{"formula": "CaLaAlO4 (100)", "sg": "I4mm, no. 107", "case": "9.3 Å film", "xc": "vdW-DF-C09", "ionization energy [eV]": 4.4}
{"formula": "ScIn3N4", "sg": "Pm-3m, no. 221", "xc": "DFT (r2SCAN)", "maximum zone-centre phonon frequency ω_max of the modelled cell [cm^-1]": 510.7, "formation energy referenced to the Fm-3m phases of ScN and InN [meV atom⁻¹]": 46.33}
{"formula": "SnGeO4 (001)", "sg": "P2_1/c, no. 14", "case": "4.9 Å film", "xc": "RPBE", "remark": "doubtful: it includes the strain energy of another functional's geometry", "surface energy γ [J m-2]": 1.0}
{"formula": "W2SSe3", "sg": "C2/m", "xc": "HSE06@PBE", "calculated bandgap energy [eV]": 1.4}
{"formula": "Al2Ga4P3As3", "sg": "P1, no. 1", "xc": "DFT-PBEsol", "polycrystalline longitudinal elastic wave velocity v_l [km s⁻¹]": 5.749, "speed of sound (shear waves, polycrystal) [km s⁻¹]": 3.305, "Debye temperature Θ_D from the average sound velocity [K]": 393.4}
{"formula": "RbLaF4", "sg": "R-3m, no. 166", "xc": "DFT (LDA)", "remark": "doubtful", "electron effective mass [m_0]": 0.53}
{"formula": "ZrNi2", "sg": "Fd-3m, no. 227", "case": "yttrium replacing zirconium (YZr), 1 in 8", "xc": "DFT-PBE", "cell length a [angstrom]": 6.999, "average bond length at the dopant site (16 nearest neighbors) [angstrom]": 2.974, "volume change per atom [%]": 1.241}
{"formula": "Ta3VSe8", "sg": "C2/m, no. 12", "case": "ultrathin sheet, 1 layer", "xc": "PBE+D3(BJ)", "cleavage energy E_cl [J m-2]": 0.6}